formula & space group & case & functional & remark & result \\
\hline
Al2O3 on GaN(0001) & - & O atom (bonded to 3 Al at 1.75 to 1.82 Å; 2.6 Å from the defect's centre; 3.3 Å into the amorphous Al2O3 from the interface at the N face (000-1) of GaN) at interstitial H (charge -1; 3.2 Å into the amorphous Al2O3 from the interface at the N face (000-1) of GaN) in a stack & r2SCAN ΔSCF on HSE06 geometries & atoms' shifts narrowly missed their lab check; one small model of the interface; the glass has partly ordered; includes a wider rearrangement of the stack & O 1s BE shift vs. the same atom without the defect -0.63 eV \\
•Ga≡N3 defect near the interface of SiO2 on polar-face Al0.25Ga0.75N & - & 0.6 Å into the Al0.25Ga0.75N from interface 1, the metal face, (0001), of Al0.25Ga0.75N against SiO2, total charge 0, reaction: among the atoms of Ga-H + HF, a step that breaks Ga-H and F-H and forms Al-F and H-H & r2SCAN+rVV10 & one path at one site in one model; an end point may not be fully relaxed; the path dips below its start; not checked against measurements & reaction energy -0.60 eV \\
β-Si3N4(0001) with 6.0 OH and 6.0 NH per nm² & - & C atom (in C16H40N4Ta, which has no bond to the surface; bonded to 2 H, N and C; one of 6 alike) of reacted Ta(NtBu)(NEt2)3 (turned into C16H40N4Ta (with H from the slab, with no bond to the surface)), coverage 0.67 per nm² & PBEsol ΔSCF on r2SCAN+rVV10 geometries & not checked against measurements; the surface is metastable, as it has a lower form; other products may be lower & core-level C 1s binding-energy shift (relative to C bonded to 2 H, N and C in gaseous Ta(NtBu)(NEt2)3, a mean over 6 such atoms) 0.76 eV \\
In-Ga-Zn oxide (amorphous, 2:1:3 metal atomic ratio) & - & 14 O atoms (those within 4 Å of the defect) at an O vacancy holding one H (charge -1; as H on metal; the missing O was bonded to 3 In; nearest metals In at 2.1 Å, In at 2.6 Å, In at 2.6 Å, Ga at 2.6 Å and Ga at 3.1 Å) & DFT (r2SCAN) & not checked against measurements; a learned potential made the glass; the structure isn't a minimum in HSE06; it may ionize in a larger cell; metals trap two of the electrons, and in HSE06 such forms are almost never as stable as charge +1; without the cell's charged background, about 0.2 eV higher per unit of positive charge & site-averaged initial-state O 1s CLBE shift relative to the same sites without the defect -0.05 eV \\
TiN & No. 225 & vacancy-mediated migration of Sb, replacing titanium, with a titanium-site vacancy as its partner & RPBE on r2SCAN geometries & the same calculation in r2SCAN missed its lab check & Ea for diffusion at constant cv 3.04 eV \\
amorphous In-Ga oxide (In:Ga = 3:1) & - & In atom (bonded to 6 O; 2.72 Å from the defect) at an O vacancy (charge +2; the missing O was bonded to 3 In and 1 Ga; nearest metals In at 2.1 Å, Ga at 2.4 Å, In at 2.5 Å, In at 2.7 Å and Ga at 3.3 Å) & HSE06 on r2SCAN geometries & such values missed their lab check, which had only other elements; a learned potential made the glass & QCC C_Q for In-115 -168 MHz \\
HfN & No. 225 & vacancy-mediated migration of Ge, replacing nitrogen, with a nitrogen-site vacancy as its partner & PBEsol on r2SCAN geometries & not checked against measurements & vacancy–solute binding energy, positive for attraction 0.20 eV \\
Zn at the Σ19(331)[1-10] STGB in fcc Cu & - & Cu substitutional site, 3.3 Å off the boundary plane, 1 solute/1.11 nm² & DFT (r2SCAN) & this method missed its lab check & energy change on moving the solute from a substitutional site in bulk Cu to the segregation site 0.00 eV \\